DFT results

coherently strained Ni on Co(0001), 2-monolayer film by r²SCAN+rVV10 -> work function Φ 4.96 eV, shortest distance between the first layer and substrate Co atoms 2.46 angstrom, mean Bader charge per first-layer atom -0.03 e, size of the outermost atomic layer's Hirshfeld spin moment, per atom 0.78 μ_B, top-layer d-band center, εd − EF -1.78 eV
amorphous HfO2 with 6.7 OH/nm², reaction Ru(tmm)(CO)3 → Ru(tmm)(CO)2* + CO (Ru(tmm)(CO)3 = tricarbonyl(trimethylenemethane)ruthenium), 1.19 nm² periodic slab, gas held at 10 Pa by transition-state theory on rev-vdW-DF2//r²SCAN+rVV10 (remark: this method missed its lab check on sticking probabilities; one patch of a glass that a learned potential made; with estimated vibrations) -> log10 of the site-normalised net rate (s⁻¹) at 150 °C, parallel reactions not considered -11.8, log10 of the site-normalised net rate (s⁻¹) at 250 °C, parallel reactions not considered -9.7, log10 of the site-normalised net rate (s⁻¹) at 350 °C, parallel reactions not considered -8.2, log10 of the site-normalised net rate (s⁻¹) at 450 °C, parallel reactions not considered -7.1